HfMoN₂ [P6̄m2, hexagonal], neutral Mo antisite on the N site (MoN) (next to 2 Hf and 3 Mo), relative to the pure elements, supercell of 32 atoms by hybrid DFT (HSE06) (remark: doubtful: it includes the strain energy of another functional's geometry) → energy of formation 5.61 eV
Pb8S5SeTe2 [P2/m], neutral Se-on-Pb antisite (next to 4 S and 2 Te), 32-atom cell, from the pure elements by hybrid DFT (HSE06) (remark: doubtful: it includes the strain energy of another functional's geometry) → energy of formation 1.91 eV
Au₅Sn₂Sb₂ [C2/m, monoclinic], neutral Sn vacancy defect (VSn), relative to the pure elements, supercell of 27 atoms by PET-MAD-S 1.6 (machine-learned potential) → energy of formation 0.53 eV
LaAl2Si2 [P-3m1], neutral N interstitial, 45-atom cell, from the pure elements by DFT (PBEsol) → energy of formation -0.73 eV
CuMnFe₄O₈ [F4̄3m, cubic], neutral interstitial Li atom (Liᵢ), relative to the pure elements, supercell of 28 atoms by DFT (PBEsol) (remark: doubtful) → energy of formation -0.12 eV
W₃GeSi₅ [Fmm2, orthorhombic], neutral Ge antisite on the W site (GeW) (next to 3 Ge and 7 Si), relative to the pure elements, supercell of 27 atoms by optB86b-vdW (remark: doubtful: it includes the strain energy of another functional's geometry) → energy of formation 4.65 eV
IrIn₂ [Fm3̄m, cubic], neutral Ir antisite on the In site (IrIn), Ir-rich environment, 24 atoms per supercell by hybrid DFT (HSE06) (remark: doubtful: it includes the strain energy of another functional's geometry) → energy of formation 1.50 eV
LiZrNiIn [F4̄3m, cubic], neutral In antisite on the Ni site (InNi), relative to the pure elements, supercell of 32 atoms by DFT (r2SCAN) → energy of formation 2.67 eV
Pb4Se3Te [C2/m], neutral Se-on-Pb antisite (site 5 of 5), 32-atom cell, from the pure elements by hybrid DFT (HSE06) → energy of formation 1.99 eV
In3Al3N4As2 [Cm], neutral N vacancy (next to 3 Al), 36-atom cell, from the pure elements by DFT-LDA (remark: doubtful: it includes the strain energy of another functional's geometry) → energy of formation 0.56 eV
Ga2Al4As3Sb3 [Pm], neutral Al-on-As antisite (site 1 of 3), 24-atom cell, from the pure elements by DFT-LDA (remark: doubtful: it includes the strain energy of another functional's geometry) → energy of formation 2.12 eV
FrY₂F₇ [Cmmm, orthorhombic], neutral Y interstitial (Yᵢ), relative to the pure elements, supercell of 30 atoms by DFT (r2SCAN) → energy of formation 4.21 eV
phosphorus pentabromide [Pbcm, orthorhombic], neutral Br vacancy defect (VBr) (site 1 of 4), Br-rich environment, 48 atoms per supercell by hybrid DFT (HSE06) (remark: doubtful: it includes the strain energy of another functional's geometry) → energy of formation 1.70 eV
FeRh₂S₄ [I4₁/amd, tetragonal], neutral interstitial C atom (Cᵢ), relative to the pure elements, supercell of 28 atoms by DFT (r2SCAN) → energy of formation 2.24 eV
Cs₂SeS₂ [Cmc2₁, orthorhombic], neutral Cs vacancy defect (VCs) (site 1 of 2), relative to the pure elements, supercell of 40 atoms by DFT (r2SCAN) → energy of formation 2.94 eV
ScGa₂AlN₄ [Cmmm, orthorhombic], neutral Al vacancy defect (VAl), relative to the pure elements, supercell of 32 atoms by SevenNet-0+D3(BJ) (machine-learned potential) → energy of formation 8.35 eV
Ca₂Rh₃NiGa₄ [P4̄m2, tetragonal], neutral Ga antisite on the Ca site (GaCa), relative to the pure elements, supercell of 30 atoms by PET-MAD-S 1.6 (machine-learned potential) → energy of formation 1.99 eV
Ga6PAs4Sb [Cm], neutral As-on-Ga antisite (site 6 of 6), 36-atom cell, from the pure elements by hybrid DFT (HSE06) (remark: doubtful: it includes the strain energy of another functional's geometry) → energy of formation 2.36 eV
MgTiNi₄ [F4̄3m, cubic], neutral Mg vacancy defect (VMg), relative to the pure elements, supercell of 24 atoms by hybrid DFT (HSE06) (remark: doubtful: it includes the strain energy of another functional's geometry) → energy of formation 2.08 eV
In₃Al₅PAs₇ [R3m, rhombohedral], neutral Al antisite on the In site (AlIn) (site 1 of 3), relative to the pure elements, supercell of 48 atoms by DFT (r2SCAN) → energy of formation -0.69 eV
LiScPb₂O₆ [R3, rhombohedral], neutral Li vacancy defect (VLi), relative to the pure elements, supercell of 40 atoms by DFT (r2SCAN) → energy of formation 5.85 eV
TaNbC₂ [R3̄m, rhombohedral], neutral C vacancy defect (VC) (next to 6 Nb), relative to the pure elements, supercell of 32 atoms by PET-OMat-S (machine-learned potential) → energy of formation -0.15 eV
Hg3Zn5S7Se [P3m1], neutral Zn vacancy (site 5 of 5), 48-atom cell, from the pure elements by r²SCAN+D3(BJ)-ATM (remark: doubtful: it includes the strain energy of another functional's geometry) → energy of formation 4.12 eV
La3Cu8Zn [P3m1], neutral La vacancy (next to 12 Cu, 1 La and 3 Zn), 36-atom cell, from the pure elements by hybrid DFT (HSE06) (remark: doubtful: it includes the strain energy of another functional's geometry) → energy of formation 1.34 eV
WNi7 [P-6m2], neutral W-on-Ni antisite (site 3 of 3), 24-atom cell, W-rich by hybrid DFT (HSE06) (remark: doubtful: it includes the strain energy of another functional's geometry) → energy of formation 0.66 eV
HfZrGe₂O₈ [Pm, monoclinic], neutral Ge antisite on the Hf site (GeHf), relative to the pure elements, supercell of 48 atoms by DFT (PBEsol) (remark: doubtful: two programs disagree under PBEsol) → energy of formation 5.57 eV
Y2CS [R-3m], neutral Cu interstitial, 28-atom cell, from the pure elements by r²SCAN+rVV10 → energy of formation 2.31 eV
Na₂CdSnCl₆ [R3, rhombohedral], neutral Sn antisite on the Na site (SnNa) (site 2 of 2), relative to the pure elements, supercell of 30 atoms by DFT-LDA (remark: doubtful: it includes the strain energy of another functional's geometry) → energy of formation 3.57 eV
In3AlP3Sb [Cm], neutral H interstitial, 32-atom cell, from the pure elements by AM05 (remark: doubtful: it includes the strain energy of another functional's geometry) → energy of formation 1.15 eV
La₃N₂S [P3̄m1, trigonal], neutral N vacancy defect (VN), relative to the pure elements, supercell of 24 atoms by hybrid DFT (HSE06) (remark: doubtful: it includes the strain energy of another functional's geometry) → energy of formation 3.43 eV
MnHfAs₂O₈ [I4̄m2, tetragonal], neutral O vacancy defect (VO) (3-fold site), relative to the pure elements, supercell of 36 atoms by DFT (r2SCAN) (remark: not the ground state) → energy of formation 2.43 eV
WMo3S2Te6 [Imm2], neutral W interstitial, 24-atom cell, from the pure elements by rVV10 (remark: doubtful: the cells may differ in a second way, such as a distortion that only some of them made, so their differences needn't come from the stated change) → energy of formation 4.03 eV